Calculated properties

When Ba2CrO5 [C2/m] is calculated with r2SCAN0, the electronic contribution to the dielectric constant is 3.22, the lowest optical phonon frequency ω_opt(Γ) is 48 1/cm and the ω_max(Γ) with LO–TO splitting is 1034 1/cm. We ran r2SCAN on Li5MgIn2 [R-3m] and found that its modulus of rigidity is 22 GPa and its Young's modulus E is 52 GPa.